According to RPBE//rev-vdW-DF2, the reaction Si2H6* + F* → SiH3SiH2* + HF* on Ir(111) precovered with 7.8 F per nm² (1.03 nm² cell) (remark: an adsorbed state may be short-lived; only a state on top of the layer, and a chemisorbed one may have been missed; it may split as it lands; only an estimate, as no saddle converged; a reactant or product has no intact minimum) has an activation energy relative to the separately adsorbed reactants of 0.02 eV.

At the optB88-vdW//rev-vdW-DF2 level, the conversion of Al(N(CH3)2)2 and TiF4 into Al(N(CH3)2)2F and TiF3 (all adsorbed) on the aluminum-terminated (110) face of Al3Ti (remark: the same calculation in rev-vdW-DF2 missed its lab check) shows an activation energy relative to the separately adsorbed reactants of 0.52 eV.

According to optB88-vdW//rev-vdW-DF2, Rh(CH2CHCH2)3* + H* → Rh(CH2CHCH2)2* + CH3CHCH2* on Rh(111) predosed to 5.1 H per nm² (surface cell area 1.57 nm²) (remark: the same calculation in rev-vdW-DF2 missed its lab check on clean surfaces' barriers; a lower path, on which other bonds change too, may exist; only an estimate, as no saddle converged) has an activation energy relative to the separately adsorbed reactants of 0.50 eV.

According to rev-vdW-DF2, the step from cyclo[CCHCHCHCH]* and O* (initial state) to cyclo[CCCHCHCH]* and OH* (final state) on the Mo(110) facet (remark: this method missed its lab check) has an activation energy relative to the separately adsorbed reactants of 1.18 eV.